DFT results

crystal  case  method  remark  result
gallium zinc oxide (amorphous, 5 Ga per 1 Zn)  Ga atom (bonded to 4 O; 3.93 Å from the defect) at two interstitial H from a split H2 (charge 0; as one H on metal and a hydroxyl; the metals nearest to either H are Ga at 1.6 Å, Ga at 2.4 Å, Ga at 2.5 Å, Zn at 2.8 Å and Ga at 3.0 Å)  LAK on r²SCAN geometries  such values missed their lab check; a learned potential made the glass  NQCC C_Q for Ga-71 21.8 MHz
amorphous InGaZnO_x (In/Ga/Zn molar ratio 1/4/1)  Ga atom (neighbours O at 1.84, 1.87 and 1.93 Å; H at 1.58 Å; nearest metal In at 3.05 Å; 1.58 Å from the defect) at an O vacancy holding one H (charge +1; as H on metal; the missing O was bonded to 1 In, 2 Ga and 1 Zn; nearest metals Ga at 1.8 Å, In at 2.3 Å, Ga at 2.8 Å, Zn at 2.9 Å and Zn at 3.2 Å)  r²SCAN  such values missed their lab check; a learned potential made the glass  NQCC C_Q for Ga-71 -17.5 MHz; electric field gradient asymmetry parameter 0.86
indium gallium oxide (amorphous, 1 In per 5 Ga)  Ga atom (bonded to 4 O; 3.94 Å from the defect) at interstitial H (charge +1; as a hydroxyl; nearest metals Ga at 2.3 Å, In at 2.6 Å, Ga at 2.7 Å, In at 2.9 Å and In at 2.9 Å)  r²SCAN  such values missed their lab check; a learned potential made the glass; the sign means little, as η is near 1  NQCC C_Q for Ga-71 -16.3 MHz; electric field gradient asymmetry parameter 0.92
amorphous Ga-Zn oxide (Ga:Zn = 2:1)  Ga atom (bonded to 4 O at 1.85 to 1.91 Å), defect-free, quenched sample 6  LAK on r²SCAN geometries  such values missed their lab check; a learned potential made the glass  NQCC C_Q for Ga-71 20.8 MHz
amorphous Ga2O3  Ga atom (bonded to 4 O at 1.86 to 1.92 Å), quenched sample no. 7, free of defects  r²SCAN with semicore states  such values missed their lab check; a learned potential made the glass  NQCC C_Q for Ga-71 15.7 MHz
indium gallium oxide (amorphous, 1 In per 2 Ga)  Ga atom (bonded to 5 O; to 4 O without the defect; 2.40 Å from the defect) at interstitial H (charge -1; as a hydroxyl; nearest metals Ga at 2.4 Å, Ga at 2.4 Å, Ga at 2.5 Å, In at 2.6 Å and Ga at 3.1 Å)  LAK on r²SCAN geometries  such values missed their lab check; a learned potential made the glass; metals trap two of the electrons, and in HSE06 such forms are almost never as stable as charge +1; includes a lasting rearrangement of the glass  NQCC C_Q for Ga-71 -23.1 MHz